DFT results

Q: What does r2SCAN+rVV10 give for FrGa₃Cl₈ in C2/m?
A: The E_form is -1.5 eV per atom.

Q: What does r2SCAN+rVV10 give for C₁₃H₁₁N₃O₂ in Cc?
A: The CBM effective mass is 8.30 m₀.

Q: What does r2SCAN+rVV10 give for CrSnS₃ in P2₁/m?
A: The Cr 3d PDOS per atom integrated over occupied states is 4.7, the centroid of the occupied Cr 3d PDOS (EF = 0) is -2.83 eV, the Sn 5s PDOS per atom integrated over occupied states is 1.5, the centroid of the occupied Sn 5s PDOS (EF = 0) is -7.08 eV, the Sn 5p PDOS per atom integrated over occupied states is 1.9 and the S 3p PDOS per atom integrated over occupied states is 4.6.

Q: What does DFT (r2SCAN) give for Sc2Ni3Ge5 in Cmc21?
A: The average Bader volume per Sc atom is 10.9 Å^3, the average Bader volume per Ni atom is 13.9 Å^3 and the average Bader volume per Ge atom is 17.5 Å^3.